DFT results

Crystal; Symmetry; System; Method; Remark; Result
H-covered (0001) surface of 4H-SiC; -; reaction H* + H* → H2(g) (recombinative desorption) at two neighbouring top atoms (Si-H and Si-H), 0.98 nm² slab cell; r²SCAN+rVV10; "this method missed its lab check on barriers; a spin crossing wasn't calculated"; "activation energy 3.16 eV; overall energy barrier including desorption (largest rise from any state to a later one) 3.17 eV"
indium gallium zinc oxide (ZnInGaO4); R3m; substitutional Au impurity at the Zn site (Au_Zn), ordered model, q = +1, n_def = 1×10²⁰ cm⁻³, T = 300 K, BTE-RTA without phonon-carrier scattering; HSE06 (partly with r²SCAN force constants) + T-matrix and Boltzmann transport; "the same calculation in r2SCAN missed its lab check on dopants that give free carriers; the defect's scattering is probably a little low; the real, disordered material conducts heat much less well"; "frequency below which phonons contribute 50% of κL 1.3 THz; phonon mean free path at 50% cumulative thermal conductivity 230 nm"
a Si vacancy near the interface of HfO2/SiO2 on Si0.75Ge0.25(001) strained to Si; -; 1.7 Å into the Si0.75Ge0.25 from interface 1, the upper (001) face of Si0.75Ge0.25 against SiO2, at a site bonded to 1 Ge + 3 Si; HSE06; "one site in one model; one charge is only metastable; a nearby site is lower; a lower state of another sort isn't counted; includes a wider rearrangement of the stack; this method missed its lab check"; "Fermi level position above the Si0.75Ge0.25 VBM where the stable charge state changes between +1 and 0 -0.30 eV; E_CBM(Si0.75Ge0.25) − ε(+1/0) 1.21 eV; ε(+1/0) − E_VBM, a-SiO2 3.92 eV; EC − Et (+1/0, a-SiO2) 3.55 eV; ε(+1/0) − E_VBM, a-HfO2 3.16 eV; EC − Et (+1/0, a-HfO2) 2.40 eV"
In/Nb co-doped orthorhombic Pbcn HfO2 with 12.5% In and 12.5% Nb on the cation sites; -; fully relaxed, single Hf24In4Nb4O64 SQS; r²SCAN+rVV10; -; V/N_cation 36.35 Å3
amorphous Si3N4 with 4.3 NH2 and 4.3 NH per nm²; -; reaction Ru(chd)(CO)3 → Ru(chd)(CO)2* + CO (Ru(chd)(CO)3 = tricarbonyl(1,3-cyclohexadiene)ruthenium), 1.16 nm² cell; r²SCAN+rVV10; "one patch of a glass that a learned potential made; the slab has a lower form"; "Bader atomic charge of the N atom taking part in the reaction, at the transition state -1.54 e; Bader atomic charge of the Ru atom taking part in the reaction, at the transition state 0.83 e; Bader atomic charge of the C atom taking part in the reaction, at the transition state 1.08 e"
thermal ALD of Ru on Ru(0001) from Ru(acac)3, then O2, then NH3; -; doses: 10 Pa for 2 s then 100 Pa for 10 s then 100 Pa for 10 s, with 5 s purges, acac: acetylacetonate; a mean-field microkinetic model on rev-vdW-DF2 (worse than guessing on published processes); "this model missed its lab check; the model has no sink for the precursor's carbon, so any that stays limits growth; no growth of Ru, with solid RuO2 favoured; that may be false, as this functional puts deposition too far uphill"; net areal density of Ru atoms added per cycle at 100 °C 0.00 atoms/nm²
gas-phase oxidative addition RhCp(CO) + HCl → RhHCpCl(CO); -; -; ωB97M-V//ωB97X-D3(BJ); this method missed its lab check on transition metals' reaction enthalpies; "reaction enthalpy ΔHr (298 K) -154.8 kJ mol⁻¹; Gibbs free energy change for the reaction at 100 °C and 1 bar -98.7 kJ mol⁻¹; Gibbs free energy change for the reaction at 200 °C and 1 bar -83.4 kJ mol⁻¹; Gibbs free energy change for the reaction at 300 °C and 1 bar -68.0 kJ mol⁻¹; Gibbs free energy change for the reaction at 400 °C and 1 bar -52.7 kJ mol⁻¹"
Mo(110) slab with a p(2×1) array of O adatoms in threefold-coordinated hollows (½ monolayer); -; "surface O atom (bonded to 3 Mo, and to Si of the adsorbate; 0.2 Å above the adsorbate-free surface's top heavy atom; one of 2 alike) beside reacted trisilylamine (split into H6NSi3 (on Mo and O) and 3 × H (on Mo)), surface coverage 0.89 nm⁻²"; r²SCAN on r²SCAN+rVV10 geometries; other products may be lower; "Bader effective charge of oxygen in the ground state -1.42 e; O Bader charge (core-hole state, incl. hole charge) -0.91 e; max–min spread in initial-state O 1s chemical shifts among like atoms 0.05 eV"
gas-phase dissociative ionization e⁻ + Ta(NEt)I3 → Ta(NEt)I2⁺ + I + 2 e⁻; -; -; PBE0-D3(BJ)//ωB97X-D3(BJ); not checked against measurements; minimum energy thermochemically required for the reaction at 0 K 10.89 eV
gas-phase reaction Re(CO)5 → Re(CO)4 + CO; -; -; CCSD(T)//PBE0-D3(BJ); "not checked against measurements; the program warned about an electronic state"; bond dissociation enthalpy at 298 K 208.7 kJ mol⁻¹
gas-phase dissociative ionization e⁻ + TiF2(NMe2)2 → TiF2(NMe2)⁺ + NMe2 + 2 e⁻; -; -; r²SCAN-D4//ωB97X-D3(BJ); not checked against measurements; minimum energy thermochemically required for the reaction at 0 K 10.45 eV
Zr2Al; I4/mcm; -; RPBE + Boltzmann transport; "the same calculation in r2SCAN missed its lab check; the mean free path is too short for Boltzmann transport to be reliable"; "phonon-limited electrical resistivity along a at 673 K 144 μΩ cm; electron-phonon resistivity at 673 K along [001] 89.8 μΩ cm; ρph,avg at 673 K (average over directions) 120 μΩ cm"
ruthenium monosilicide (RuSi); Pm-3m; freestanding 1.09 nm (111) film, 13 atomic layers thick, Si-terminated top and bottom, current in the [1-21] direction at 300 K; RPBE on rescaled r²SCAN geometries; not checked against measurements; "width-normalised ballistic conductance for a chemical potential shift of -0.2 eV 8.99 G₀/nm; width-normalised ballistic conductance for a chemical potential shift of -0.1 eV 8.03 G₀/nm; width-normalised ballistic conductance for a chemical potential shift of +0.1 eV 7.19 G₀/nm; width-normalised ballistic conductance for a chemical potential shift of +0.2 eV 6.49 G₀/nm"
aqueous hydrolysis of the Si-N bond of Si(NH2)2(OH)-NHSiH3 (Si3N4 cluster model) assisted by F⁻; -; associative pathway, 3 additional explicit waters, etchant concentration 1 mol/L; ωB97M-V/SMD//B3LYP-D4; this method missed its lab check; "electronic energy of the pre-reaction complex with respect to the separated reactants -54.4 kJ mol⁻¹; electronic energy change from the separated reactants to the first transition state (forming the Si-O bond) -0.2 kJ mol⁻¹; electronic energy of the first intermediate (adduct) relative to the separated reactants -11.0 kJ mol⁻¹; second-step (2 H transfers) transition-state electronic energy relative to the reactants at infinite separation 1.0 kJ mol⁻¹; ΔE_elec of INT2 (adduct) vs. separated reactants -75.5 kJ mol⁻¹; TS3 electronic energy (H transfer, vs. free reactants) -20.4 kJ mol⁻¹"
the gas-phase ligand exchange MoO2F2 + Al(CH3)2Cl → MoO2ClF + Al(CH3)2F; -; -; ωB97X-D3(BJ); -; "S(products) − S(reactants) at 298 K and 1 bar 8.6 J/(mol K); ΔZPE of reaction -0.2 kJ mol⁻¹"
single Rh adatom at a B-type step on Rh(111) with 50% Cu in the edge row, at every other site; -; -; transition-state theory on r²SCAN+rVV10 with PBEsol's prefactor; "this method missed its lab check on barriers; the adatom is metastable, as it's lower once it enters or rearranges the surface; the slab's magnetism may be an artefact; the added element's arrangement is assumed"; "per-path rate constant for hopping along the foot of the step at 25 °C 1800 s⁻¹; per-path rate constant for hopping along the foot of the step at 100 °C 110000 s⁻¹; per-path rate constant for hopping along the foot of the step at 250 °C 1.3e+07 s⁻¹; per-path rate constant for hopping along the foot of the step at 400 °C 1.8e+08 s⁻¹"
iPrOH adsorbed on Si(111), with one H on each top Si atom; -; undissociated, 0.87 molecules/nm²; r²SCAN+rVV10; -; "adsorbate net charge from Bader analysis -0.01 e; adsorption-induced vacuum level shift 0.14 eV"
In-Ga-Zn oxide (amorphous, 1:4:1 metal atomic ratio); -; "In atom (neighbours O at 2.03, 2.09, 2.10, 2.19 and 2.29 Å; nearest metal Zn at 3.12 Å; 4.39 Å from the defect) at an O vacancy (charge +1; the missing O was bonded to 3 Ga; nearest metals Ga at 1.8 Å, Ga at 2.4 Å, Ga at 2.8 Å, Ga at 2.9 Å and Ga at 3.1 Å)"; LAK on r²SCAN geometries; "a learned potential made the glass; this form is never the stable one in HSE06"; "local s spin magnetization inside the PAW sphere 0.002 electrons; atomic p spin population (PAW sphere) 0.002 electrons; on-site d spin population (PAW sphere) 0.001 electrons"
Ti at the Σ11 (113)[1-10] symmetric tilt grain boundary in fcc Ir; -; substituting for Ir, 2.72 solute atoms per nm²; PBEsol + Landauer transport; "the same calculation in r2SCAN missed its lab check on pure metals' clean boundaries; the solute hardly binds there; the solute's site lies off the boundary plane; may not be converged"; "added area-specific resistance vs. the undoped boundary 0.176 fΩ m²; specific resistance 0.455 fΩ m²; average electron reflection coefficient 48.2 %; area-normalized Landauer conductance 1.061 ×10¹⁵ S/m²"
amorphous In-Ga oxide (In:Ga = 1:5); -; "Ga atom (bonded to 4 O; 3.18 Å from the defect) at an O vacancy (charge 0; the missing O was bonded to 3 Ga; nearest metals Ga at 1.5 Å, Ga at 1.8 Å, Ga at 2.1 Å, Ga at 3.2 Å and Ga at 3.5 Å)"; HSE06 on r²SCAN geometries; "such values missed their lab check; a learned potential made the glass"; nuclear quadrupole coupling constant C_Q of ⁷¹Ga -21.3 MHz
beta-gallium(III) oxide; -; C–vacancy complex (C_O–V_O), charge +1, spin 1/2, on the O site with 3 Ga at a mean 1.91 Å and the O site with 4 Ga at a mean 2.01 Å, about Cs symmetry, nucleus: O with 3 Ga at 1.82 to 1.96 Å, 2.82 Å from the atom with the most spin, mean of 2 alike; HSE06; this charge is never the stable one; "isotropic ¹⁷O hyperfine constant A_iso -26.3 MHz; electron–nuclear dipolar coupling constant T for ¹⁷O (A∥ = A_iso + 2T) -3.85 MHz; ¹⁷O CQ 6.55 MHz; quadrupolar asymmetry parameter ηQ 0.18; atomic spin population (Voronoi partitioning) 0.026 electrons; integrated s spin density inside the atomic PAW sphere 0.003 electrons"
electron-impact ion-pair formation from gas-phase WO2F2 giving WOF2⁺ and O⁻; -; -; ωB97M-V//ωB97X-D3(BJ); not checked against measurements; minimum energy thermochemically required for the reaction at 0 K 14.70 eV
gas-phase dissociative electron attachment e⁻ + MoMeCl3 → MoMeCl2 + Cl⁻; -; -; CCSD(T)//ωB97X-D3(BJ); not checked against measurements; minimum energy thermochemically required for the reaction at 0 K 0.20 eV
aqueous-phase [Zn(C2H5O7P2)(H2O)4]−; -; "octahedral, singlet, ligand bound by 2 phosphoryl O, protonated at alcohol O and phosphoryl O; ligand, in any protonation state: 1-hydroxyethane-1,1-diphosphonate"; ωB97M-V/SMD//B3LYP-D4 with no outer waters; -; "intrinsic atomic orbital (IAO) charge of the Zn atom 1.56 e; intrinsic atomic orbital charge on the 1-hydroxyethane-1,1-diphosphonate ligand -2.61 e; average IAO charge per water ligand 0.01 e; max q_IAO(H) 0.431 e"